Calculated properties

With r2SCAN with half a core hole, we obtain for the O atom (of those within 4 Å) whose 1s level changes most at an O vacancy (charge +2) in amorphous In-Ga-Zn-O (In:Ga:Zn = 3:1:2) (remark: such values missed their lab check; a learned potential made the glass; some sites include a lasting rearrangement of the glass) a centroid of the O K-edge absorption (over 528 to 548 eV, with 1 eV broadening, calibrated to ZnO's measured peak, highest of 16 sites) of 539.29 eV, a scatter (1σ) of the centroid of the O K-edge absorption (over 16 sites) of 0.34 eV, a shift of the onset of the O K-edge absorption (relative to the same atom without the defect, mean over 16 sites) of -0.05 eV, a shift of the onset of the O K-edge absorption (relative to the same atom without the defect, lowest of 16 sites) of -0.68 eV, a shift of the onset of the O K-edge absorption (relative to the same atom without the defect, highest of 16 sites) of 0.65 eV and a scatter (1σ) of the shift of the onset of the O K-edge absorption (over 16 sites) of 0.45 eV.
With r2SCAN with a full core hole, we obtain for a hydroxyl's O at interstitial H (charge +1) in low-density amorphous InGaZnO4 (5.24 g/cm³) (remark: such values missed their lab check; a learned potential made the glass; some sites aren't minima in HSE06; some sites include a lasting rearrangement of the glass) a centroid of the O K-edge absorption (over 528 to 548 eV, with 1 eV broadening, calibrated to ZnO's measured peak, mean over the 3 sites where it's bonded to 1 Ga and 1 Zn) of 539.38 eV, a centroid of the O K-edge absorption (over 528 to 548 eV, with 1 eV broadening, calibrated to ZnO's measured peak, mean over the 3 sites where it's bonded to 2 In and 1 Zn) of 539.10 eV, a centroid of the O K-edge absorption (over 528 to 548 eV, with 1 eV broadening, calibrated to ZnO's measured peak, mean over the 3 sites where it's bonded to 1 In and 1 Ga) of 539.59 eV, a centroid of the O K-edge absorption (over 528 to 548 eV, with 1 eV broadening, calibrated to ZnO's measured peak, mean over the 3 sites where it's bonded to 1 In and 2 Zn) of 539.21 eV, a shift of the onset of the O K-edge absorption (relative to the same atom without the defect, mean over 16 sites) of 1.98 eV and a shift of the onset of the O K-edge absorption (relative to the same atom without the defect, lowest of 16 sites) of 1.29 eV.
Calculations on the O atom (of those within 4 Å) whose 1s level changes most at an O vacancy (charge +2) in amorphous ternary oxide containing indium and gallium in a mole ratio of 1 to 1 with r2SCAN with half a core hole (remark: such values missed their lab check; a learned potential made the glass; some sites include a lasting rearrangement of the glass) yield a centroid of the O K-edge absorption (over 528 to 548 eV, with 1 eV broadening, calibrated to ZnO's measured peak, mean over 16 sites) of 538.80 eV, a centroid of the O K-edge absorption (over 528 to 548 eV, with 1 eV broadening, calibrated to ZnO's measured peak, lowest of 16 sites) of 538.15 eV, a centroid of the O K-edge absorption (over 528 to 548 eV, with 1 eV broadening, calibrated to ZnO's measured peak, highest of 16 sites) of 539.51 eV, a scatter (1σ) of the centroid of the O K-edge absorption (over 16 sites) of 0.38 eV, a centroid of the O K-edge absorption (over 528 to 548 eV, with 1 eV broadening, calibrated to ZnO's measured peak, mean over the 4 sites where it's bonded to 2 In and 1 Ga) of 538.62 eV and a centroid of the O K-edge absorption (over 528 to 548 eV, with 1 eV broadening, calibrated to ZnO's measured peak, mean over the 6 sites where it's bonded to 1 In and 2 Ga) of 539.18 eV.
With LAK with a full core hole on r2SCAN geometries, we obtain for the O atom (of those within 4 Å) whose 1s level changes most at an O vacancy (charge +2) in amorphous ternary oxide containing indium and gallium in a mole ratio of 3 to 1 (remark: such values missed their lab check; a learned potential made the glass; some sites include a lasting rearrangement of the glass) a centroid of the O K-edge absorption (over 528 to 548 eV, with 1 eV broadening, calibrated to ZnO's measured peak, mean over the 4 sites where it's bonded to 3 In and 1 Ga) of 538.35 eV, a centroid of the O K-edge absorption (over 528 to 548 eV, with 1 eV broadening, calibrated to ZnO's measured peak, mean over the 4 sites where it's bonded to 4 In) of 538.13 eV, a shift of the onset of the O K-edge absorption (relative to the same atom without the defect, mean over 16 sites) of -0.12 eV, a shift of the onset of the O K-edge absorption (relative to the same atom without the defect, lowest of 16 sites) of -0.78 eV, a shift of the onset of the O K-edge absorption (relative to the same atom without the defect, highest of 16 sites) of 0.31 eV and a scatter (1σ) of the shift of the onset of the O K-edge absorption (over 16 sites) of 0.26 eV.
With r2SCAN with half a core hole, we obtain for a random O atom in amorphous In-Ga-Zn-O (In:Ga:Zn = 1:2:1) (no defects) (remark: such values missed their lab check; a learned potential made the glass) a centroid of the O K-edge absorption (over 528 to 548 eV, with 1 eV broadening, calibrated to ZnO's measured peak, mean over the 3 sites where it's bonded to 1 In, 2 Ga and 1 Zn) of 539.19 eV and a centroid of the O K-edge absorption (over 528 to 548 eV, with 1 eV broadening, calibrated to ZnO's measured peak, mean over the 3 sites where it's bonded to 1 In, 1 Ga and 1 Zn) of 538.96 eV.
With r2SCAN with a full core hole, we obtain for a hydroxyl's O at interstitial H (charge +1) in a-In2O3 (remark: such values missed their lab check; a learned potential made the glass; some sites aren't minima in HSE06; some sites include a lasting rearrangement of the glass) a centroid of the O K-edge absorption (over 528 to 548 eV, with 1 eV broadening, calibrated to ZnO's measured peak, mean over 16 sites) of 539.12 eV, a centroid of the O K-edge absorption (over 528 to 548 eV, with 1 eV broadening, calibrated to ZnO's measured peak, lowest of 16 sites) of 538.42 eV, a centroid of the O K-edge absorption (over 528 to 548 eV, with 1 eV broadening, calibrated to ZnO's measured peak, highest of 16 sites) of 539.83 eV, a scatter (1σ) of the centroid of the O K-edge absorption (over 16 sites) of 0.33 eV, a centroid of the O K-edge absorption (over 528 to 548 eV, with 1 eV broadening, calibrated to ZnO's measured peak, mean over the 4 sites where it's bonded to 2 In) of 538.92 eV and a centroid of the O K-edge absorption (over 528 to 548 eV, with 1 eV broadening, calibrated to ZnO's measured peak, mean over the 11 sites where it's bonded to 3 In) of 539.18 eV.
Calculations on a hydroxyl's O at interstitial H (charge +1) in amorphous In-Ga-Zn-O (In:Ga:Zn = 1:3:6) with LAK with a full core hole on r2SCAN geometries (remark: such values missed their lab check; a learned potential made the glass; some sites aren't minima in HSE06; some sites include a lasting rearrangement of the glass) yield a centroid of the O K-edge absorption (over 528 to 548 eV, with 1 eV broadening, calibrated to ZnO's measured peak, mean over the 3 sites where it's bonded to 1 In and 2 Zn) of 539.44 eV, a centroid of the O K-edge absorption (over 528 to 548 eV, with 1 eV broadening, calibrated to ZnO's measured peak, mean over the 3 sites where it's bonded to 3 Zn) of 539.45 eV, a shift of the onset of the O K-edge absorption (relative to the same atom without the defect, mean over 15 sites) of 1.83 eV, a shift of the onset of the O K-edge absorption (relative to the same atom without the defect, lowest of 15 sites) of 0.60 eV, a shift of the onset of the O K-edge absorption (relative to the same atom without the defect, highest of 15 sites) of 2.30 eV and a scatter (1σ) of the shift of the onset of the O K-edge absorption (over 15 sites) of 0.50 eV.
With r2SCAN with a full core hole, we obtain for a random O atom in amorphous In-Ga-Zn oxide (In:Ga:Zn = 2:1:1) (defect-free) (remark: such values missed their lab check; a learned potential made the glass) a centroid of the O K-edge absorption (over 528 to 548 eV, with 1 eV broadening, calibrated to ZnO's measured peak, mean over the 5 sites where it's bonded to 4 In) of 538.25 eV and a centroid of the O K-edge absorption (over 528 to 548 eV, with 1 eV broadening, calibrated to ZnO's measured peak, mean over the 3 sites where it's bonded to 1 In and 2 Ga) of 538.63 eV.
With LAK with a full core hole on r2SCAN geometries, we obtain for the O atom (of those within 4 Å) whose 1s level changes most at an O vacancy (charge 0) in amorphous In-Ga-Zn oxide (In:Ga:Zn = 1:3:2) (remark: such values missed their lab check; a learned potential made the glass) a centroid of the O K-edge absorption (over 528 to 548 eV, with 1 eV broadening, calibrated to ZnO's measured peak, mean over the 4 sites where it's bonded to 2 Ga and 1 Zn) of 538.75 eV, a centroid of the O K-edge absorption (over 528 to 548 eV, with 1 eV broadening, calibrated to ZnO's measured peak, mean over the 3 sites where it's bonded to 1 Ga and 3 Zn) of 538.72 eV, a centroid of the O K-edge absorption (over 528 to 548 eV, with 1 eV broadening, calibrated to ZnO's measured peak, mean over the 3 sites where it's bonded to 1 In and 2 Ga) of 538.51 eV, a centroid of the O K-edge absorption (over 528 to 548 eV, with 1 eV broadening, calibrated to ZnO's measured peak, mean over the 3 sites where it's bonded to 1 In, 2 Ga and 1 Zn) of 538.62 eV, a shift of the onset of the O K-edge absorption (relative to the same atom without the defect, mean over 16 sites) of -0.18 eV and a shift of the onset of the O K-edge absorption (relative to the same atom without the defect, lowest of 16 sites) of -0.74 eV.
With r2SCAN with half a core hole, we obtain for the O atom (of those within 4 Å) whose 1s level changes most at an O vacancy (charge +2) in amorphous ternary oxide containing indium and zinc in a mole ratio of 1 to 1 (remark: such values missed their lab check; a learned potential made the glass; some sites aren't minima in HSE06; some sites include a lasting rearrangement of the glass) a centroid of the O K-edge absorption (over 528 to 548 eV, with 1 eV broadening, calibrated to ZnO's measured peak, mean over 16 sites) of 538.39 eV, a centroid of the O K-edge absorption (over 528 to 548 eV, with 1 eV broadening, calibrated to ZnO's measured peak, lowest of 16 sites) of 537.86 eV, a centroid of the O K-edge absorption (over 528 to 548 eV, with 1 eV broadening, calibrated to ZnO's measured peak, highest of 16 sites) of 538.69 eV, a scatter (1σ) of the centroid of the O K-edge absorption (over 16 sites) of 0.23 eV, a centroid of the O K-edge absorption (over 528 to 548 eV, with 1 eV broadening, calibrated to ZnO's measured peak, mean over the 6 sites where it's bonded to 2 In and 2 Zn) of 538.45 eV and a centroid of the O K-edge absorption (over 528 to 548 eV, with 1 eV broadening, calibrated to ZnO's measured peak, mean over the 4 sites where it's bonded to 3 In and 1 Zn) of 538.32 eV.
Calculations on a hydroxyl's O at interstitial H (charge +1) in amorphous In-Ga-Zn oxide (In:Ga:Zn = 5:1:6) with r2SCAN with half a core hole (remark: such values missed their lab check; a learned potential made the glass; some sites include a lasting rearrangement of the glass) yield a centroid of the O K-edge absorption (over 528 to 548 eV, with 1 eV broadening, calibrated to ZnO's measured peak, mean over 16 sites) of 539.86 eV, a centroid of the O K-edge absorption (over 528 to 548 eV, with 1 eV broadening, calibrated to ZnO's measured peak, lowest of 16 sites) of 539.46 eV, a centroid of the O K-edge absorption (over 528 to 548 eV, with 1 eV broadening, calibrated to ZnO's measured peak, highest of 16 sites) of 540.16 eV, a scatter (1σ) of the centroid of the O K-edge absorption (over 16 sites) of 0.19 eV, a centroid of the O K-edge absorption (over 528 to 548 eV, with 1 eV broadening, calibrated to ZnO's measured peak, mean over the 8 sites where it's bonded to 2 In and 1 Zn) of 539.77 eV and a centroid of the O K-edge absorption (over 528 to 548 eV, with 1 eV broadening, calibrated to ZnO's measured peak, mean over the 5 sites where it's bonded to 1 In and 2 Zn) of 539.97 eV.
Calculations on a hydroxyl's O at interstitial H (charge +1) in amorphous In-Ga-Zn oxide (In:Ga:Zn = 1:1:4) with r2SCAN with half a core hole (remark: such values missed their lab check; a learned potential made the glass; some sites include a lasting rearrangement of the glass) yield a centroid of the O K-edge absorption (over 528 to 548 eV, with 1 eV broadening, calibrated to ZnO's measured peak, mean over the 4 sites where it's bonded to 1 In and 2 Zn) of 540.15 eV, a centroid of the O K-edge absorption (over 528 to 548 eV, with 1 eV broadening, calibrated to ZnO's measured peak, mean over the 3 sites where it's bonded to 3 Zn) of 540.16 eV, a shift of the onset of the O K-edge absorption (relative to the same atom without the defect, mean over 15 sites) of 1.95 eV, a shift of the onset of the O K-edge absorption (relative to the same atom without the defect, lowest of 15 sites) of 1.35 eV, a shift of the onset of the O K-edge absorption (relative to the same atom without the defect, highest of 15 sites) of 2.61 eV and a scatter (1σ) of the shift of the onset of the O K-edge absorption (over 15 sites) of 0.30 eV.